Computed values

[r²SCAN] amorphous Al74Li26 oxide (remark: a learned potential made the glass): εs = 7.82
[r²SCAN] amorphous Al55Sr31Ti8Si6 oxide (remark: a learned potential made the glass): ΔE_form = -3.191 eV/atom
[r2SCAN+rVV10] a-HfO2-Al2O3-TiO2 (molar ratio 47.6:22:30.5) (remark: a learned potential made the glass): mass density = 6.284 g/cm3, Young's modulus = 154 GPa, average coordination number of the cations = 5.66, mean bond length = 1.978 angstrom, per-atom formation energy = -3.44 eV/atom
[r²SCAN] amorphous In47Zn30Ga23 oxide (remark: a learned potential made the glass): εs = 13.2